| Compound | Space group | Method | Formation energy [eV/atom] |
|---|---|---|---|
| W2Co21B6 | Fm-3m, No. 225 | r²SCAN | -0.13 |